First-principles data

F-terminated Si(100)-(2×1) (one F per dimer atom), one impact of a neutral 25 eV F atom, impinging along the normal, aimed 0.1 Å from the highest Si, with the line 0.59 Å from an F atom 1.5 Å over the top and 0.10 Å from an Si atom in the top level, surface at 0 K, depths below the host's highest atom (above it negative) by r2SCAN molecular dynamics (remark: one trajectory, not a mean) -> depth of the projectile at t = 0.6 fs -4.28 angstrom, depth of the projectile at t = 4.5 fs -3.65 angstrom, depth of the projectile at t = 8.5 fs -3.02 angstrom, depth of the projectile at t = 12.8 fs -2.40 angstrom, depth of the projectile at t = 16.9 fs -2.00 angstrom, depth of the projectile at t = 18.7 fs -1.87 angstrom
TiN(100) surface without adsorbates, one impact of a neutral 50 eV Ar atom, incident at 55° from the normal, on a line that passes 1.89 Å from N at the top and 1.72 Å from Ti 0.2 Å below the top, slab at 0 K, depths below the host's highest atom, negative above it by r2SCAN molecular dynamics (remark: one trajectory, not a mean) -> depth of the projectile at t = 26.1 fs -1.77 angstrom, depth of the projectile at t = 30.5 fs -1.45 angstrom, depth of the projectile at t = 43 fs -0.96 angstrom, depth of the projectile at t = 60.7 fs -1.31 angstrom, depth of the projectile at t = 86.8 fs -2.79 angstrom, depth of the projectile at t = 106.1 fs -4.02 angstrom
initially bare monoclinic HfO2(-111), after adding 10.7 HCl per nm², one impact of a neutral 25 eV Ar atom, normally incident, aimed 1.65 Å from Cl at depth 1.4 Å and 0.67 Å from H at depth 4.0 Å, substrate temperature 0 K, depths relative to the highest substrate atom, negative above it by r2SCAN molecular dynamics (remark: one trajectory, not a mean) -> depth of the projectile at t = 36.9 fs -0.82 angstrom, depth of the projectile at t = 42.9 fs -0.17 angstrom, depth of the projectile at t = 79.1 fs 3.17 angstrom, depth of the projectile at t = 183.7 fs 3.63 angstrom, depth of the projectile at t = 365.9 fs 0.92 angstrom, depth of the projectile at t = 504 fs -1.54 angstrom
W(100) without adsorbates, one impact of a neutral 25 eV He atom, incidence: normal, impact parameters: 1.45 Å (first-layer W) and 1.35 Å (W, 1.5 Å deep), slab temperature: 0 K, depth origin: topmost host atom, positive downward by r2SCAN molecular dynamics (remark: one trajectory, not a mean) -> depth of the projectile at t = 409.5 fs 3.05 angstrom
reconstructed bare β-Si3N4(0001), one impact of a neutral 50 eV Ar atom, 0° incidence, targeted 0.1 Å from the highest atom, which is N, passing 0.10 Å from N level with the top and 1.47 Å from Si 0.6 Å under the top, 0 K slab, z positive into the surface from the host's highest atom by r2SCAN molecular dynamics (remark: the slab is thin for this impact; one trajectory, not a mean) -> depth of the projectile at t = 0.8 fs -3.37 angstrom, depth of the projectile at t = 5 fs -2.72 angstrom, depth of the projectile at t = 9.2 fs -2.08 angstrom, depth of the projectile at t = 13.5 fs -1.45 angstrom, depth of the projectile at t = 19.1 fs -0.77 angstrom, depth of the projectile at t = 27.4 fs -0.14 angstrom
F-exchanged α-quartz SiO2(0001) (9.7 geminal silanols per nm², 9.7 OH→F exchanges per nm²), one impact of a neutral 25 eV Ar atom, along the normal, straight-in line passing 1.19 Å from F (z = +1.3 Å) and 1.39 Å from Si (z = 0), z from the top, slab at 0 K, depth convention positive below the host's highest atom by r2SCAN molecular dynamics (remark: one trajectory, not a mean) -> depth of the projectile at t = 1.2 fs -4.33 angstrom, depth of the projectile at t = 7.1 fs -3.68 angstrom, depth of the projectile at t = 13.1 fs -3.03 angstrom, depth of the projectile at t = 19.3 fs -2.39 angstrom, depth of the projectile at t = 20.7 fs -2.26 angstrom, depth of the projectile at t = 26.5 fs -1.77 angstrom
MgO(100) surface without adsorbates, one impact of a neutral 15 eV Ar atom, normal incidence, on a line 1.09 Å from O and 1.11 Å from Mg, both at the top, slab at 0 K, depth measured down from the highest host atom, negative above it by r2SCAN molecular dynamics (remark: one trajectory, not a mean) -> depth of the projectile at t = 1.3 fs -3.89 angstrom, depth of the projectile at t = 8.9 fs -3.24 angstrom, depth of the projectile at t = 16.6 fs -2.59 angstrom, depth of the projectile at t = 24.3 fs -1.94 angstrom, depth of the projectile at t = 33.2 fs -1.31 angstrom, depth of the projectile at t = 35.5 fs -1.19 angstrom